Simulation summary

compound  case  functional  remark  isotropic ⁶⁹Ga hyperfine coupling [MHz]  principal ⁶⁹Ga hyperfine value (smallest in size) [MHz]  principal ⁶⁹Ga hyperfine value (middle in size) [MHz]  principal ⁶⁹Ga hyperfine value (largest in size) [MHz]
Ga2O3 in the amorphous state  Ga atom (neighbours O at 1.85, 1.88 and 1.89 Å; H at 2.06 Å; nearest metal Ga at 2.71 Å; 1.79 Å from the defect) with the most spin in its sphere at an O vacancy holding one H (charge 0; as H on metal; the missing O was bonded to 3 Ga; nearest metals Ga at 1.6 Å, Ga at 1.8 Å, Ga at 2.0 Å, Ga at 3.2 Å and Ga at 3.4 Å)  r²SCAN  not checked against measurements; a learned potential made the glass; this method's Ga and In couplings were 30 to 70% too small in two measured radicals; the isotropic part lacks core polarization; this form is never the stable one in HSE06  1254  1209  1211  1341
amorphous Ga-Zn-O with Ga:Zn = 5:1  Ga atom (neighbours O at 1.85, 1.87, 1.87 and 1.91 Å; H at 2.02 Å; nearest metal Ga at 3.07 Å; 2.02 Å from the defect) at interstitial H (charge 0; as H on metal; nearest metals Ga at 2.0 Å, Ga at 2.4 Å, Ga at 2.9 Å, Ga at 3.0 Å and Ga at 3.0 Å)  LAK on r²SCAN geometries  a learned potential made the glass; the isotropic part lacks core polarization; this form is never the stable one in HSE06  -72.4  -46.0  -84.7  -86.6
amorphous In-Ga-O with In:Ga = 1:2  Ga atom (neighbours O at 1.82, 1.82 and 1.86 Å; nearest metal In at 2.82 Å; 1.54 Å from the defect) at an O vacancy (charge +1; the missing O was bonded to 1 In and 2 Ga; nearest metals Ga at 1.5 Å, Ga at 2.1 Å, In at 2.2 Å, Ga at 3.4 Å and Ga at 3.4 Å)  r²SCAN  not checked against measurements; a learned potential made the glass; this method's Ga and In couplings were 30 to 70% too small in two measured radicals; the isotropic part lacks core polarization; this form is never the stable one in HSE06  772  710  715  890
InGaZnO4 in the amorphous state  Ga atom (neighbours O at 1.83, 1.86, 1.86 and 1.88 Å; nearest metal Zn at 3.08 Å; 4.58 Å from the defect) at an O vacancy (charge +1; the missing O was bonded to 1 In and 3 Zn; nearest metals Zn at 1.9 Å, Zn at 2.1 Å, In at 2.1 Å, Zn at 2.5 Å and Ga at 3.3 Å)  LAK on r²SCAN geometries  not checked against measurements; a learned potential made the glass; it may ionize in a larger cell; the isotropic part lacks core polarization; this form is never the stable one in HSE06  138  134  134  146
amorphous In-Ga-O with In:Ga = 1:5  Ga atom (neighbours O at 1.85, 1.90, 1.91, 1.98 and 2.13 Å; nearest metal Ga at 2.91 Å; 5.05 Å from the defect) at an O vacancy holding one H (charge 0; as H on metal; the missing O was bonded to 1 In and 3 Ga; nearest metals Ga at 1.9 Å, Ga at 2.1 Å, In at 2.3 Å, Ga at 2.3 Å and In at 3.5 Å)  HSE06 on r²SCAN geometries  not checked against measurements; a learned potential made the glass; it may ionize in a larger cell; this method's Ga and In couplings were 30 to 70% too small in two measured radicals; the isotropic part lacks core polarization; this form is never the stable one in HSE06  124  119  119  132
amorphous Ga-Zn oxide (Ga:Zn = 1:1)  Ga atom (neighbours O at 1.80, 1.84 and 1.86 Å; nearest metal Zn at 2.84 Å; 2.02 Å from the defect) with the most spin in its sphere at an O vacancy (charge +1; the missing O was bonded to 2 Ga and 2 Zn; nearest metals Zn at 1.9 Å, Ga at 2.0 Å, Ga at 2.5 Å, Zn at 2.6 Å and Zn at 3.1 Å)  LAK on r²SCAN geometries  not checked against measurements; a learned potential made the glass; the isotropic part lacks core polarization; this form is never the stable one in HSE06  794  738  744  902
amorphous Ga-Zn-O with Ga:Zn = 2:1  Ga atom (neighbours O at 1.79, 1.89, 1.89 and 1.89 Å; nearest metal Ga at 2.84 Å; 4.25 Å from the defect) at an O vacancy (charge +1; the missing O was bonded to 3 Ga; nearest metals Ga at 1.8 Å, Ga at 1.9 Å, Ga at 2.7 Å, Ga at 3.4 Å and Zn at 3.4 Å)  r²SCAN  not checked against measurements; a learned potential made the glass; this method's Ga and In couplings were 30 to 70% too small in two measured radicals; the isotropic part lacks core polarization; this form is never the stable one in HSE06  95.0  92.0  92.0  100
amorphous indium gallium zinc oxide with an atomic ratio of In:Ga:Zn = 1:3:2  Ga atom (neighbours O at 1.83, 1.88, 1.95 and 2.07 Å; nearest metal Ga at 2.99 Å; 1.67 Å from the defect) at an O vacancy (charge +1; the missing O was bonded to 3 Ga; nearest metals Ga at 1.7 Å, Ga at 1.7 Å, Zn at 3.1 Å, Ga at 3.3 Å and Zn at 3.3 Å)  r²SCAN  not checked against measurements; a learned potential made the glass; this method's Ga and In couplings were 30 to 70% too small in two measured radicals; the isotropic part lacks core polarization; this form is never the stable one in HSE06  285  259  261  334